With HSEsol, we obtain for Fe4TeSeO12 [Cmmm, No. 65] a total magnetic moment per atom of 0.2 Bohr magnetons per atom.